With HSE06, we obtain for a neutral Ga vacancy (V_Ga) in GaNbPt6 (P4/mmm) (32-atom cell, from the pure elements) (remark: doubtful: it includes the strain energy of another functional's geometry) a defect formation energy of 2.5 eV.